K2PaSbO6 (P4/mmm), 121Sb Mössbauer spectroscopy; r2SCAN meta-GGA; isomer shift against InSb (Sb) 7.73 mm/s; quadrupole coupling (Sb) -5.69 mm/s; field gradient Vzz (Sb) 13.0 ×10²¹ V/m²; field gradient's asymmetry (Sb) 0.00